First-principles data

[r2SCAN+rVV10] trigonal Cs2AgRhCl6 in No. 164: formation energy from the elements = -1.50 eV atom⁻¹